Calculated properties

r²SCAN run on an N vacancy with added H near the interface of Si3N4 on the polar faces of GaN, 1.5 Å into the amorphous Si3N4 from interface 1, the Ga face, (0001), of GaN against Si3N4 (remark: one site in one model; the defect moves or rebonds away from this site; the passivant doesn't stay bonded at the defect; not checked against measurements) finished: EB for H relative to H_i 1.8 Å into a-Si3N4 (EF at GaN VBM, EB > 0 bound) = -1.28 eV, Eb,H (positive if bound) w.r.t. interstitial H 1.8 Å into amorphous Si3N4 at EF = GaN mid-gap = -0.82 eV, H binding energy, EF at the bottom of the GaN conduction band, reference interstitial H 1.8 Å into amorphous Si3N4, positive when bound = 0.16 eV